formula  case  functional  remark  result
polar orthorhombic (Pca21) HfO2 with N on 3.12% of the anion sites and compensating vacancies on 1.56% of the O sites  (111) film at 0% biaxial strain, Hf32O61N2 cell, single domain, axis 1 the long one and 3 along the polarization as counted from fluorite  DFT-PBEsol  not checked against measurements  piezoelectric tensor element e33 -1.08 C m⁻²; piezoelectric tensor element e31 -1.38 C m⁻²; piezoelectric tensor element e32 -1.26 C m⁻²; piezoelectric tensor element e15 -0.19 C m⁻²; piezoelectric tensor element e24 0.64 C m⁻²
polar Pca2₁ Hf$_{0.5}$Zr$_{0.5}$O$_2$ with cation-site Gd and anion-site F fractions of 6.25% and 3.12% respectively  fully relaxed (zero stress), one Hf$_{15}$Zr$_{15}$Gd$_2$O$_{62}$F$_2$ SQS realization, single ferroelectric domain, Voigt axes 1 ∥ long lattice vector and 3 ∥ P counted from fluorite  DFT (LDA)  not checked against measurements  piezoelectric tensor element e33 -1.58 C m⁻²; piezoelectric tensor element e31 -1.16 C m⁻²; piezoelectric tensor element e32 -1.49 C m⁻²; piezoelectric tensor element e15 -0.16 C m⁻²; piezoelectric tensor element e24 0.74 C m⁻²
Sr-substituted polar orthorhombic Hf$_{0.5}$Zr$_{0.5}$O$_2$ with Sr on 6.25% of cation sites and 3.12% of the O sites vacant to compensate it  (111) thin film under -2% epitaxial strain, equal biaxial, one Hf$_{15}$Zr$_{15}$Sr$_2$O$_{62}$ SQS supercell, single-domain, Cartesian 1 along the longest lattice vector of the polar cell, 3 along +P with fluorite as the zero of polarization  DFT (r2SCAN)  not checked against measurements  piezoelectric tensor element e33 -1.33 C m⁻²; piezoelectric tensor element e31 -0.57 C m⁻²; piezoelectric tensor element e32 -1.80 C m⁻²; piezoelectric tensor element e15 -0.04 C m⁻²; piezoelectric tensor element e24 0.65 C m⁻²
wurtzite GaN with Li on 12.5% of the cation sites and Hf on 25% of the cation sites  stress-free, one quasi-random Ga30Hf12Li6N48 cell, single domain  r²SCAN+rVV10  not checked against measurements  piezoelectric tensor element e33 2.76 C m⁻²; piezoelectric tensor element e31 -0.52 C m⁻²; piezoelectric tensor element e15 -0.20 C m⁻²; substrate-clamped piezoelectric coefficient (e$_{31}$,f) -2.34 C m⁻²
Lu-substituted polar orthorhombic HfO$_2$ with Lu on 6.25% of cation sites and 1.56% of the O sites vacant to compensate it  fully relaxed (zero stress), one Hf$_{30}$Lu$_2$O$_{63}$ SQS realization, single ferroelectric domain, Voigt axes 1 ∥ long lattice vector and 3 ∥ P counted from fluorite  hybrid DFT (HSE06)  not checked against measurements  piezoelectric tensor element e33 -1.16 C m⁻²; piezoelectric tensor element e31 -1.60 C m⁻²; piezoelectric tensor element e32 -1.30 C m⁻²; piezoelectric tensor element e15 -0.26 C m⁻²; piezoelectric tensor element e24 0.52 C m⁻²
Sr-substituted polar orthorhombic ZrO$_2$ with Sr on 3.12% of cation sites and 1.56% of the O sites vacant to compensate it  (111) thin film under +3% epitaxial strain, equal biaxial, one Zr$_{31}$SrO$_{63}$ SQS supercell, single-domain, Cartesian 1 along the longest lattice vector of the polar cell, 3 along +P with fluorite as the zero of polarization  DFT-PBEsol  not checked against measurements  piezoelectric tensor element e33 -1.46 C m⁻²; piezoelectric tensor element e31 -1.98 C m⁻²; piezoelectric tensor element e32 -2.73 C m⁻²; piezoelectric tensor element e15 -0.20 C m⁻²; piezoelectric tensor element e24 1.09 C m⁻²
orthorhombic Pca2_1 HfO$_2$ with Y and Ti on 12.5% and 6.25% of the cation sites and compensating V_O on 3.12% of the O sites  fully relaxed (zero stress), one Hf$_{26}$Y$_4$Ti$_2$O$_{62}$ SQS realization, single ferroelectric domain, Voigt axes 1 ∥ long lattice vector and 3 ∥ P counted from fluorite  DFT-PBEsol  not checked against measurements; the polar phase is strongly distorted  piezoelectric tensor element e33 -0.60 C m⁻²; piezoelectric tensor element e31 -0.56 C m⁻²; piezoelectric tensor element e32 -0.58 C m⁻²; piezoelectric tensor element e15 0.03 C m⁻²; piezoelectric tensor element e24 0.74 C m⁻²
Ca-doped wurtzite ZnO with Ca on 25% of cation sites  zero stress, one Zn$_{36}$Ca$_{12}$O$_{48}$ special quasirandom structure (SQS), single-domain  hybrid DFT (HSE06)  not checked against measurements  piezoelectric tensor element e33 1.61 C m⁻²; piezoelectric tensor element e31 -0.58 C m⁻²; piezoelectric tensor element e15 -0.39 C m⁻²; substrate-clamped piezoelectric coefficient (e$_{31}$,f) -1.68 C m⁻²